DFT results

At the LAK level, hafnium niobium silicide (HfNbSi$_{4}$) in Amm2 shows a N(E) within ~0.2 eV of E$_{F}$ of 0.406 states/eV per atom.
According to PBEsol, Mn$_{2}$CoFe intermetallic in P4/mmm has a cell volume per atom of 10.9 Å³ per atom.
According to MACE-MPA-0 (machine-learned potential), vanadium silicide (VSi) in Amm2 (-0.5% strain applied along the [001] axis) (remark: doubtful: it relaxed to a cell whose proportions differ from the given one's by over 8%) has a strain energy of 0.079 meV atom⁻¹ and a uniaxial stress (+ tensile, − compressive) of -0.387 GPa.
At the PBEsol level, Sn$_{4}$S$_{7}$Te in R3m (+2% biaxial strain in (0001), no Poisson relaxation) shows an average nearest-neighbor distance of 2.610 Å, a minimum first-shell coordination distance d$_{min}$ of Sn of 2.580 Å and a maximum first-shell bond length around tin of 2.891 Å.